Calculated properties

an orthorhombic RuB2(110)/trigonal CaZn2As2(10-11) junction was studied in r2SCAN+rVV10, where its smallest cross-interface atomic separation equals 2.26 Å and its potential step due to the interface dipole equals 2.18 eV.
Fm-3m Ag(111) on P42/nmc Zn3P2(101), fit 3 was studied in r2SCAN+rVV10, where its smallest cross-interface atomic separation equals 2.58 Å and its potential step due to the interface dipole equals 0.212 eV.
Within r2SCAN+rVV10, an orthorhombic AuSn4(010)/half-Heusler YNiSb(110) junction, coincidence cell 2 is found to have a smallest cross-interface atomic separation of 2.48 Å and a potential step due to the interface dipole of 0.625 eV.
Within r2SCAN+rVV10, a cubic PtSn2(111)/tetragonal Ag2BaGeS4(100) junction is found to have a smallest cross-interface atomic separation of 2.53 Å and a potential step due to the interface dipole of -0.537 eV.
P63/mmc Cr2AlC(0001) on F-43m ZnS(111)A was studied in r2SCAN+rVV10, where its smallest cross-interface atomic separation equals 2.35 Å and its potential step due to the interface dipole equals 1.35 eV.
a CsCl-type TbMg(100)/tetragonal BaCu2O2(001) junction was studied in r2SCAN+rVV10, where its smallest cross-interface atomic separation equals 2.09 Å and its potential step due to the interface dipole equals 1.06 eV.
Fm-3m Co2FeAl(110) on Fd-3m Si(100), fit 3 was studied in r2SCAN+rVV10, where its smallest cross-interface atomic separation equals 2.13 Å and its potential step due to the interface dipole equals -0.189 eV.
a hexagonal NbN(10-10)/tetragonal Ba4Sb2O(001) junction was studied in r2SCAN+rVV10, where its smallest cross-interface atomic separation equals 2.70 Å and its potential step due to the interface dipole equals 1.80 eV.
a tetragonal Mo2N(001)/tetragonal ZnGa2Te4(100) junction was studied in r2SCAN+rVV10, where its smallest cross-interface atomic separation equals 2.71 Å and its potential step due to the interface dipole equals -1.42 eV.
Within r2SCAN+rVV10, a cubic HfC(100)/wurtz-stannite AgCd2GaS4(010) junction is found to have a smallest cross-interface atomic separation of 2.40 Å and a potential step due to the interface dipole of -1.09 eV.
a cubic TbHg(110)/rhombohedral Ge4As2Te7(0001) junction was studied in r2SCAN+rVV10, where its smallest cross-interface atomic separation equals 2.96 Å and its potential step due to the interface dipole equals -0.567 eV.
a hexagonal Zr(0001)/cubic ZnSe(110) junction was studied in r2SCAN+rVV10, where its smallest cross-interface atomic separation equals 2.69 Å and its potential step due to the interface dipole equals 0.351 eV.
a B2 NdZn(111)/trigonal Ag2BaS2(0001) junction was studied in r2SCAN+rVV10, where its smallest cross-interface atomic separation equals 2.50 Å and its potential step due to the interface dipole equals -1.24 eV.
P4/mmm MnGa(001) on P-3m1 Sm2O2S(01-11), fit 3 was studied in r2SCAN+rVV10, where its smallest cross-interface atomic separation equals 2.11 Å.
Fm-3m Rh(111) on C2/c Y2SiO5(11-1) was studied in r2SCAN+rVV10, where its smallest cross-interface atomic separation equals 2.03 Å and its potential step due to the interface dipole equals 1.94 eV.
a tetragonal Sr2Nb5O9(001)/cubic SrO(100) junction was studied in r2SCAN+rVV10, where its smallest cross-interface atomic separation equals 2.36 Å and its potential step due to the interface dipole equals 1.41 eV.
a cubic LiZn(111)/t-ZrO2(101) junction was studied in r2SCAN+rVV10, where its smallest cross-interface atomic separation equals 1.82 Å and its potential step due to the interface dipole equals -0.899 eV.
Within r2SCAN+rVV10, Fm-3m Al(111) on Fm-3m ZrB12(111), fit 3 is found to have a smallest cross-interface atomic separation of 2.17 Å.
a cubic LuPd(100)/TiO2(112) (I4_1/amd) junction was studied in r2SCAN+rVV10, where its smallest cross-interface atomic separation equals 2.11 Å and its potential step due to the interface dipole equals -1.75 eV.
a tetragonal Ba2Nb5O9(001)/B3 AlSb(110) junction was studied in r2SCAN+rVV10, where its smallest cross-interface atomic separation equals 3.43 Å and its potential step due to the interface dipole equals -2.33 eV.
Within r2SCAN+rVV10, an α-Ga(111)/γ-KNO3(11-20) junction, coincidence cell 2 is found to have a smallest cross-interface atomic separation of 2.10 Å and a potential step due to the interface dipole of 1.27 eV.
Within r2SCAN+rVV10, Immm V3B4(001) on Fddd Ag2SO4(001) is found to have a smallest cross-interface atomic separation of 2.07 Å and a potential step due to the interface dipole of -0.474 eV.
Within r2SCAN+rVV10, a MgCu2-type YPt2(110)/trigonal Mg3Nb6O11(11-20) junction is found to have a smallest cross-interface atomic separation of 2.10 Å and a potential step due to the interface dipole of 0.405 eV.
a cubic PrH2(111)/chalcopyrite CaGeN2(101) junction, coincidence cell 2 was studied in r2SCAN+rVV10, where its smallest cross-interface atomic separation equals 2.17 Å and its potential step due to the interface dipole equals 0.734 eV.
Fm-3m Pt(111) on P-3m1 HfSe2(0001) was studied in r2SCAN+rVV10, where its smallest cross-interface atomic separation equals 2.49 Å and its potential step due to the interface dipole equals 0.672 eV.
Within r2SCAN+rVV10, a rhombohedral Sb2Te2Se(0001)/cubic Ge(111) junction is found to have a smallest cross-interface atomic separation of 3.30 Å.
Within r2SCAN+rVV10, a fcc Cu(110)/cubic Rb2TeCl6(110) junction is found to have a smallest cross-interface atomic separation of 2.24 Å and a potential step due to the interface dipole of 0.594 eV.
a hexagonal Pr(0001)/scheelite-type CaWO4(112) junction was studied in r2SCAN+rVV10, where its smallest cross-interface atomic separation equals 2.35 Å and its potential step due to the interface dipole equals -0.501 eV.
a cubic Rb2S(111)/cubic ZnAl2O4(111) junction was studied in r2SCAN+rVV10, where its smallest cross-interface atomic separation equals 2.18 Å.
an ε-Ni3N(0001)/tetragonal Sr2TiO4(001) junction was studied in r2SCAN+rVV10, where its smallest cross-interface atomic separation equals 1.96 Å and its potential step due to the interface dipole equals 3.56 eV.
Within r2SCAN+rVV10, Fm-3m Ag(110) on C2/m Ga2O3(100) is found to have a smallest cross-interface atomic separation of 2.41 Å and a potential step due to the interface dipole of 0.0236 eV.
Within r2SCAN+rVV10, a cubic Fe(110)/orthorhombic ScAlN2(110) [wurtzite (10-10)] junction is found to have a smallest cross-interface atomic separation of 1.95 Å and a potential step due to the interface dipole of 2.30 eV.